Computed values

Formula  Case  Functional  Remark  Result
unsupported 3-cation-layer (111) slab cleaved from ferroelectric o-ZrO$_2$ (Pca21)  c as polar axis, positive polar surface functionalized with OH⁻ and negative one with H⁺, areal density 1 per 46 Å² each  r2SCAN+rVV10  not checked against measurements  cation Bader charge averaged over cation layer 1 (layer 1 at the positive polar face) 2.66 e; cation Bader charge averaged over cation layer 2 (layer 1 at the positive polar face) 2.68 e; cation Bader charge averaged over cation layer 3 (layer 1 at the positive polar face) 2.66 e
freestanding HfO$_2$ membrane with (100) faces and 6 cation layers, derived from the monoclinic P21/c polymorph  1 O adsorbed as peroxide per 27 Å² cell on each surface  r2SCAN+rVV10  not checked against measurements  cation Bader charge averaged over cation layer 1 (layer 1 at the face with the higher vacuum level) 2.57 e; cation Bader charge averaged over cation layer 2 (layer 1 at the face with the higher vacuum level) 2.64 e; cation Bader charge averaged over cation layer 3 (layer 1 at the face with the higher vacuum level) 2.65 e; cation Bader charge averaged over cation layer 4 (layer 1 at the face with the higher vacuum level) 2.65 e; cation Bader charge averaged over cation layer 5 (layer 1 at the face with the higher vacuum level) 2.64 e; cation Bader charge averaged over cation layer 6 (layer 1 at the face with the higher vacuum level) 2.58 e
a free-standing (111) film of 2 cation layers cut from monoclinic (P21/c) Hf0.5Zr0.5O2  Hf and Zr in alternate planes, in-plane lattice relaxed, with areas as cut, bare  r2SCAN+rVV10  not checked against measurements; the film left that phase as it relaxed, and what it became depends on the search  average Bader charge per cation in cation layer 1 from each surface, both sides averaged 2.67 e